DFT results

Compound; System; Functional; Remark; Energy barrier for the surface reaction from the adsorbed initial state [eV]
the reaction Cu(hfac)(vtms)* → Cu(vtms)* + hfac* on Al-terminated θ-CuAl2(001) precovered with 13.7 H per nm²; 1.83 nm² cell, hfac: hexafluoroacetylacetonate, vtms: vinyltrimethylsilane, SiC5H12; r2SCAN+rVV10//rev-vdW-DF2; "the same calculation in rev-vdW-DF2 missed its lab check on clean surfaces' barriers; the surface itself rearranges; the layer rearranges into a higher form than its reference, and a lower one may exist; it may split as it lands; may include a further rebuilding of the surface"; 0.09
*SiH4 → *SiH3 + *H on Rh(111) predosed with fluorine to 11.9 atoms nm⁻²; supercell area of 1.01 nm²; rev-vdW-DF2; "this method missed its lab check on clean surfaces' barriers; it may split as it lands"; 0.61